Compound; Symmetry; System; Theory; Remark; Substitution energy E_sub [eV]
cubic ZnAl5S8; F-43m; Cl(S) (next to 3 Al and 1 Zn), 1 out of 32; HSE06; -; 0.86
tetragonal ZrS (zirconium monosulfide); I41md; Bi(Zr), 1 out of 18; r2SCAN+D3(BJ)-ATM; -; 4.89
orthorhombic Ag3AsS4 (silver thioarsenate); Pmn21; W(Ag) (site 2 of 2), 1 out of 12; r2SCAN-L; doubtful: it includes the strain energy of another functional's geometry; -0.91
φ-AgIn2; I4/mcm; Ti(In), 1 out of 16; LDA; doubtful: it includes the strain energy of another functional's geometry; 0.75
TiNi4Cu3; Fmmm; V substituting for Ti, 1 in 4; r2SCAN; -; 0.84
tiemannite (mercury selenide); -; W(Hg), 1 out of 16; LDA; doubtful: it includes the strain energy of another functional's geometry; 2.58
In5P3S3; Pm; Tl substituting for In (next to 1 P and 3 S), 1 in 15; PET-OMat-S (machine-learned potential); -; 1.10
rhombohedral LaAlO3; R-3c; Ta substituting for La, 1 in 8; r2SCAN; -; 7.43
rhombohedral ordered Cs2S0.5Se0.5; R-3m; Te(S), 1 out of 4; HSE06; doubtful: it includes the strain energy of another functional's geometry; -0.05
Ti2Sn; P63/mmc; Be substituting for Sn, 1 in 12; r2SCAN+SOC; doubtful: it includes the strain energy of another functional's geometry; 1.15
trigonal Cd7HgS6Te2; P3m1; P(S) (site 1 of 6), 1 out of 18; PBEsol; -; 2.00
WMoS3Se; -; Br(Se) in a sheet, 1 out of 6; HSE06; doubtful; 1.77
In5Ga2Sb7; I-4m2; S substituting for Sb (site 3 of 4), 1 in 14; PBEsol; -; -0.24
T′-lanthanum cuprate; I4/mmm; P(O) (4-fold site), 1 out of 20; HSE06; -; 5.67
orthorhombic BaCu2Al3; Cmcm; Au(Cu), 1 out of 8; AM05; doubtful: it includes the strain energy of another functional's geometry; -0.68
monoclinic Sr2CaTaO6; P21/c; La(Ca), 1 out of 4; PBEsol; -; -3.10